beta-Si3N4 [P63/m], Nb on Si's site, charge -1, spin 1, about Cs symmetry, nucleus: Si with 4 N at 1.69 to 1.75 Å, 3.34 Å from the atom with the most spin, mean of 2 alike; DD-PBE0 on HSE06 geometries (remark: the isotropic part lacks core polarization); Si-29 contact hyperfine constant -18.8 MHz; anisotropic part b of the silicon-29 hyperfine interaction (where A∥ = a + 2b) -0.81 MHz
amorphous In-Ga-Zn oxide (In:Ga:Zn = 2:1:2), In atom (bonded to 4 O; 3.35 Å from the defect) at interstitial H (charge -1; as a hydroxyl; nearest metals Zn at 2.5 Å, In at 2.7 Å, In at 2.8 Å, In at 3.0 Å and Zn at 3.1 Å); LAK on r2SCAN geometries (remark: such values missed their lab check, which had only other elements; a learned potential made the glass; metals trap two of the electrons, and in HSE06 such forms are almost never as stable as charge +1; includes a lasting rearrangement of the glass); ¹¹⁵In NQCC (C_Q) 194 MHz
the second transition state in the aqueous oxidation of the Si-H bond of Si(SiH3)2(OH)-H (a cluster model of silicon) by ClO⁻, 3 further explicit waters, etchant at 1 mol/L, multistep oxidation; at this point: H-O forms, Si-H breaks and O-Cl breaks; B3LYP-D4/C-PCM; r(Si–H_leaving) 1.574 Å; abs(ν<sub>imag</sub>) 421 cm-1
the reactant complex of the gas-phase oxidative addition RuH2(PF3)3 + SiH2Cl2 → RuH2(SiH2Cl)Cl(PF3)3, singlet; r2SCAN-D4//ωB97X-D3(BJ) (remark: not checked against measurements); H(298 K) − ΣH(free reactants, 298 K) -120.4 kJ/mol
reaction NiCp(NO)(g) + 6/5 SiH3Cl(g) → NiSi(s) + 4/5 CpH(g) + 1/5 SiCl2(g) + CO(g) + 4/5 HCl(g) + NH3(g); RPBE//rev-vdW-DF2 (remark: this method missed its lab check, putting depositions too far uphill); E<sub>elec</sub>(products) − E<sub>elec</sub>(reactants) -1.81 eV; Δ<sub>r</sub>G at 200 °C, p<sub>i</sub> = 1 bar for every gas -2.79 eV; Δ<sub>r</sub>G at 300 °C, p<sub>i</sub> = 1 bar for every gas -3.02 eV; Δ<sub>r</sub>G at 400 °C, p<sub>i</sub> = 1 bar for every gas -3.24 eV
ZnO, Os incorporated on the Zn sublattice (OsZn), charge +1, spin 3/2, about Cs symmetry, nucleus: O with 3 Zn at 2.00 to 2.03 Å and 1 Os at 2.09 Å, 2.09 Å from the atom with the most spin; r2SCAN on HSE06 geometries (remark: the ground state is unsure); ¹⁷O quadrupole coupling constant -2.82 MHz; N↑ − N↓ in the atom's Voronoi cell 0.053 electrons
Mn substituting for Al at the coincidence interface of Al-terminated θ-CuAl2(001) with N-terminated WC-type TaN(0001), one solute atom per 1.08 nm², matched at 3:15 surface cells, rotated by 15°, TaN strained by 0.1% and -3.7%; RPBE (remark: the same calculation in r2SCAN missed its lab check; an idealized interface, with no sites tried inside the TaN; may depend strongly on the coverage; the conductor would break within itself first; the fracture surfaces are metastable); free-surface minus interface segregation energy per solute atom (Rice-Wang, negative = embrittling), with the solute on the CuAl<sub>2</sub> fracture surface -0.26 eV
As<sub>2</sub>Se<sub>3</sub> [C2/m, monoclinic], Be incorporated on the As sublattice (BeAs), 4i site, CN = 6 (Se), mean d = 2.68 Å; DD-RSH-CAM; r<sub>min</sub>(Be–Se), charge state q = +1 2.17 Å; displacement of Be from the lattice site in charge state +1 0.67 Å; r<sub>min</sub>(Be–Se), charge state q = -1 2.23 Å; displacement of Be from the lattice site in charge state -1 0.67 Å
lattice diffusion of Mg in fcc Ir; r2SCAN meta-GGA (remark: this method missed its lab check); activation enthalpy of diffusion, including any defect formation enthalpy 4.26 eV
amorphous indium-gallium oxide (2:1 In:Ga), Ga atom (bonded to 5 O; 3.52 Å from the defect) at an O vacancy (charge 0; the missing O was bonded to 2 In and 2 Ga; nearest metals Ga at 1.6 Å, In at 2.1 Å, Ga at 2.2 Å, In at 2.4 Å and Ga at 3.4 Å); LAK on r2SCAN geometries (remark: such values missed their lab check; a learned potential made the glass; the structure isn't a minimum in HSE06); C_Q(⁷¹Ga) -15.5 MHz
Ga7AlAs8 [F-43m], Pt on Al's site, an ordered alloy; r2SCAN with HSE06 band edges (remark: a charge may not be stable; a further charge may be stable); lowest thermodynamically stable charge state -2 e
NiSi<sub>2</sub> [Fm-3m, cubic], Cl at a vacancy of Si near Si on Ni's site; RPBE (remark: not checked against measurements; the real crystal may never be dilute in its defects); formation energy relative to that of off-center Cl on Ni's site -0.66 eV
surface reaction SiCl<sub>3</sub>OCH(CH<sub>3</sub>)<sub>2</sub>_ads → SiCl<sub>2</sub>OCH(CH<sub>3</sub>)<sub>2</sub>_ads + Cl_ads on Ti<sub>5</sub>Si<sub>3</sub>(0001), Si/Ti termination; optB88-vdW//rev-vdW-DF2 (remark: the same calculation in rev-vdW-DF2 missed its lab check; the program warned about an electronic state; an earlier saddle may be higher; further bonds break past the saddle; the top lies below the separated reactants or products); activation barrier relative to the adsorbed reactant -0.02 eV; apparent activation energy relative to the gas-phase reactant -2.63 eV
monoclinic HfO2 [P21/c], Ba on Hf's site next to a vacancy of O, charge -3, spin 1/2, on the O site with 3 Hf at a mean 2.08 Å, about C1 symmetry, nucleus: O with 3 Hf at 2.06 to 2.11 Å, 3.69 Å from the atom with the most spin; r2SCAN on HSE06 geometries; ¹⁷O quadrupole coupling constant 1.15 MHz; N↑ − N↓ in the atom's Voronoi cell 0.070 electrons
bare InAs(110), reaction WF6 → WF5* + F* (dissociative adsorption), 1.57 nm² cell; transition-state theory on HSE06-D3(BJ)//r2SCAN+rVV10 (remark: r2SCAN+rVV10 missed its lab check on barriers); log10(rate/s⁻¹) per free site from the gas at 1 Torr, 100 °C -1.1; log10(rate/s⁻¹) per free site from the gas at 1 Torr, 200 °C -0.6; log10(rate/s⁻¹) per free site from the gas at 1 Torr, 300 °C -0.2; log10(rate/s⁻¹) per free site from the gas at 1 Torr, 400 °C 0.1; log10[k(100 °C)/s⁻¹], starting from the adsorbed state 2.1; log10[k(200 °C)/s⁻¹], starting from the adsorbed state 4.4
AlH(CH<sub>3</sub>)* → AlH* + CH<sub>3</sub>* on Al/Ru-terminated RuAl(110); rev-vdW-DF2 (remark: this method puts whole depositions too far uphill); Δ<sub>r</sub>E for separately adsorbed species 0.65 eV
interstitial H near the interface of orthorhombic Hf0.5Zr0.5O2(100) on amorphous Al2O3, 3.5 Å into the amorphous Al2O3 from interface 1, bonded to 1 O at charge +1, bonded to 2 Al at charge -1; HSE06 hybrid DFT (remark: one site in one model; this method missed its lab check); A<sub>iso</sub>(1H) of the atom with the highest spin population, q = 0 1040.7 MHz
SiI<sub>2</sub>N(CH<sub>3</sub>)<sub>2</sub>* → N(CH<sub>3</sub>)<sub>2</sub>* + SiI<sub>2</sub>* on the Si-terminated HfSi(210) surface (b < c < a); harmonic transition-state theory on optB88-vdW//rev-vdW-DF2 (remark: the same calculation in rev-vdW-DF2 missed its lab check on barriers; only an estimate, as no saddle converged); base-10 logarithm of the forward reaction rate constant in s⁻¹ at 200 °C 9.2; base-10 logarithm of the forward reaction rate constant in s⁻¹ at 300 °C 9.7; base-10 logarithm of the forward reaction rate constant in s⁻¹ at 400 °C 10.1; log10(k<sub>rev</sub>/s⁻¹) at 300 °C, per site at unit coverages 10.5
Sc single atom on a free-standing 1H-TaS<sub>2</sub> monolayer with a single O-for-S substitution in the top S layer; r2SCAN+rVV10 on rev-vdW-DF2 geometries (remark: not checked against measurements; noisy, as this method makes the sheet falsely magnetic); penetration barrier from above, relative to the landing site 4.16 eV; crossing barrier from the lower face to the upper face, with the landed adatom as initial state 3.71 eV
nonpolar o-phase (Pbcn) ZrO<sub>2</sub> (001) film with 6 layers of metal ions and vacuum on both sides, Miller indices referred to a 5.0 × 5.6 × 5.2 Å cell, 1 H<sub>2</sub>O adsorbed per 28 Å² surface cell on each side; HSE06 on r2SCAN+rVV10 geometries (remark: not checked against measurements; the Pbcn crystal isn't quite a minimum; it may have no barrier to the lower form; sensitive to the arrangement of H; only metastable; the k-mesh can miss a band edge); E<sub>vac</sub> − E<sub>CBM</sub>(bulk) averaged over both faces 1.12 eV
beta-Ga2O3 [C2/m], N on O's site next to Sn on Ga's site, charge +1, spin 1/2, on the Ga site with 6 O at a mean 2.00 Å and the O site with 3 Ga at a mean 1.87 Å, about Cs symmetry, nucleus: O with 3 Ga at 1.85 to 1.98 Å, 2.66 Å from the atom with the most spin; HSE06 hybrid DFT; integrated p spin density inside the atomic PAW sphere 0.051 electrons
homogeneous gas-phase protolytic reaction between SiBr<sub>3</sub>NH<sub>2</sub> and NH<sub>3</sub> producing SiBr<sub>2</sub>(NH<sub>2</sub>)<sub>2</sub> and HBr; transition-state theory with Eckart tunneling on CCSD(T)//ωB97X-D3(BJ) (remark: the same calculation in ωB97M-V missed its lab check on rates; its basis overbinds saddles with such heavy atoms, so the barrier is probably too low); log10 of the high-pressure-limit rate constant (cm³ molecule⁻¹ s⁻¹) at 100 °C -17.7; log10 of the high-pressure-limit rate constant (cm³ molecule⁻¹ s⁻¹) at 200 °C -17.0; log10 of the high-pressure-limit rate constant (cm³ molecule⁻¹ s⁻¹) at 300 °C -16.5; log10 of the high-pressure-limit rate constant (cm³ molecule⁻¹ s⁻¹) at 400 °C -16.1
amorphous indium-zinc oxide (2:1 In:Zn), O atom (bonded to 3 In and 1 Zn; 3.56 Å from the defect) at an O vacancy (charge +2; the missing O was bonded to 4 In; nearest metals In at 2.4 Å, In at 2.4 Å, In at 2.7 Å, In at 2.9 Å and Zn at 3.6 Å); r2SCAN meta-GGA (remark: not checked against measurements; a learned potential made the glass; without the cell's charged background, about 0.2 eV higher per unit of positive charge; with the core hole its sign may differ); O 1s binding energy shift without final-state effects, relative to the O average in the defect-free film -0.05 eV; O 1s binding energy shift in the initial-state approximation, relative to the same atom without the defect 0.33 eV
Si [Fd-3m, cubic], Pb on Si's site at the perfect screw dislocation, Burgers vector 1/2⟨110⟩, line along ⟨110⟩, core structure: glide set, reconstructed with a double period, one defect per 15.4 Å of line; r2SCAN meta-GGA; shortest interatomic distance to Pb at the core in charge state 0 2.59 Å; Löwdin charge on Pb at the dislocation core in charge state 0 0.08 e; core-centre distance of the minimum-energy site, charge 0 2.8 Å; excess Voronoi volume, in the undecorated dislocation core, of the lowest-energy site for defect charge 0 4.8 %
bare Ti(0001) surface, ordered monolayer of the phosphonic acid C4H11O3P (R-PO(OH)2 → RPO3H* + ½ H2, R = butyl), areal density 3.37 nm⁻², 1-molecule supercell; rev-vdW-DF2 (remark: this kind of calculation missed its lab check; r2SCAN+rVV10's magnetism here may be an artefact; a packing that reacted further is lower, so the layer may not last; without spin, though the layer may be magnetic); z<sub>max</sub>(molecules) − z<sub>max</sub>(uncoated surface), excluding H atoms 6.2 Å
non-crystalline LaAlO<sub>3</sub>, reaction Al-O + H2O → Al-OH + H-O of one molecule with one Al-O bond, product, representative 1.78 Å bond, attacked Al with 4 O neighbours, leaving O with 2 Al + 1 La neighbours at 114° and 122° to the bond; r2SCAN+rVV10 (remark: a learned potential made the glass; other bonds change too); Al(attacked)–O(leaving) distance 2.79 Å; Al–O distance (attacked atom to the molecule's O) 1.83 Å; distance between the attacking molecule's oxygen and the transferring hydrogen 2.81 Å; d(O_leaving–H_transferred) 1.01 Å
amorphous In<sub>2</sub>O<sub>3</sub> (a-In<sub>2</sub>O<sub>3</sub>), In atom (bonded to 5 O; to 6 O without the defect; 2.77 Å from the defect) at interstitial H (charge -1; as a hydroxyl; nearest metals In at 2.6 Å, In at 2.7 Å, In at 2.7 Å, In at 2.8 Å and In at 2.9 Å); HSE06 on r2SCAN geometries (remark: such values missed their lab check, which had only other elements; a learned potential made the glass; it may ionize in a larger cell; metals trap two of the electrons, and in HSE06 such forms are almost never as stable as charge +1; includes a lasting rearrangement of the glass); ¹¹⁵In NQCC (C_Q) -166 MHz
Ti2N [P42/mnm], V migration by the vacancy mechanism, on Ti's site, paired with a vacancy of Ti; r2SCAN meta-GGA; μ(V) at the transition state 1.58 Bohr magnetons; relaxation volume ΔV<sub>rel</sub> at the transition state -2.4 Å3; minimum V-N distance at the transition state 1.94 Å; minimum V-Ti distance at the transition state 2.52 Å
ZrN [Fm-3m, cubic], vanadium in an interstitial position; RPBE on r2SCAN geometries (remark: not checked against measurements); solution energy of V relative to bulk V 7.50 eV
C on N's site in a stack of amorphous HfO2 between TiN(001) electrodes, in the electrode's outer plane at interface 1, at a site bonded to 5 Ti, 8.6×10¹³ per cm²; DFT (PBEsol) (remark: one site in one model; only its sign was checked against measurements); ΔΦ<sub>e</sub>, positive for increasing effective work function 0.03 eV
reaction SiH<sub>2</sub>Cl<sub>2</sub>* → SiH<sub>2</sub>Cl* + Cl* on Ni-terminated δ-Ni<sub>2</sub>Si(100) (axes b < a < c) precovered with 2.9 CH<sub>2</sub>CHCH<sub>2</sub> per nm², surface cell area 1.05 nm²; r2SCAN+rVV10//rev-vdW-DF2 (remark: not checked against measurements; the layer rearranges into a higher form than its reference, and a lower one may exist); Δ<sub>r</sub>E for separately adsorbed species -0.20 eV
2H-WS<sub>2</sub>, S vacancy (VS), total spin moment of 0 μB in the 0 charge state and 1 μB in the -1 charge state; DD-r2SCAN + one-dimensional multiphonon theory with HSE06 coupling (remark: from an extrapolated curve; other routes probably dominate; such values missed their lab check badly, and real capture can be far faster); direct non-radiative multiphonon capture cross-section for electrons at 300 K, defect initially in charge state 0 6.4e-19 cm²